Simulation summary

Crystal  Space group  Case  Functional  Remark  Result  measured
polar orthorhombic O2Zr(100) surface  -  film 10.6 angstroms in thickness  revPBE  -  electron affinity 2.9 eV  O2Zr (phase not stated): electron affinity 2.5 eV
KMgP  Cmme  neutral Cu interstitial, under -4.5% of biaxial strain in the (110) plane (on the ordered crystal's own axes), 24-atom cell, from the pure elements  MACE-MPA-0 (machine-learned potential)  -  formation energy 1.8 eV  -
Ga2N4ScY  P-42m  -  PET-MAD-S 1.6 (machine-learned potential)  -  volume 14 Å^3/atom  -
zinc-blende SiGe  F-43m  (110) surface, 5.9 Å film, hydrogen-capped  HSE06@PBE  -  calculated minimum direct band gap 2.174 eV  -
AgGaMg2Se4  Pmn2_1  -  r²SCAN  -  volume 26 Å^3/atom  -
BaZrGe2  Pmn21  (100) surface, 3.9 Å film  PBEsol  -  ionization potential (IP) 2.3 eV  -
chalcopyrite CuGaS2  -  -  r2SCAN+D3(BJ)  -  calculated largest spacing between adjacent energy levels near the Fermi level 1.145 eV; calculated energy separation between the highest filled and lowest empty states 1.145 eV  band gap 2.43 eV (chalcopyrite, direct)
Mo4S3Se5  -  isolated sheet  HSEsol  doubtful  electron affinity 3.7 eV  -
Si3Sn(110) surface  C2/m  H-capped slab of thickness 7.7 Å  PBEsol  -  electron affinity 3.4 eV  -
BaIn4  I4/mmm  -  PBEsol  -  cell parameter a 4.945 angstrom; c-axis lattice parameter 12.01 angstrom; density ρ 6.748 g/cm^3; average distance from each atom to its closest neighbor 3.053 angstrom; minimum nearest-neighbour distance 2.803 angstrom  -
ClCrO  -  substitutional selenium impurity at the chlorine site in a sheet, doped with 12.5% selenium  PBE  -  total spin moment ms of the cell 23 Bohr magnetons; largest single-site spin moment (m_max) 2.764 Bohr magnetons  -
Ag2O24P6TeTi3  R3  neutral phosphorus-site vacancy (site 2 of 2), 36-atom supercell  PBEsol  -  total spin moment ms of the cell 1 Bohr magnetons; largest single-site spin moment (m_max) 0.325 Bohr magnetons  -
Ba2OS(11-20) surface  P3m1  film 4.6 angstroms in thickness  PET-OMAD-S (machine-learned potential)  -  surface energy per unit area 0.2 J/m2  -
Ni2SbTe2(11-20) surface  P6_3/mmc  film 5.8 angstroms in thickness  PBE  -  average distance from each atom to its closest neighbor 2.512 angstrom; slab thickness d between the centres of the outermost atoms 4.131 angstrom; minimum nearest-neighbour distance 2.489 angstrom  -
InGaSSe  -  sheet  PET-MAD-S 1.6 (machine-learned potential)  -  average in-plane Young's modulus Y2D 63.90 N/m  -
B2 AlFe(110) surface  -  film 8.0 angstroms in thickness  MEAM (force field)  -  surface energy per unit area 1.7 J/m2  -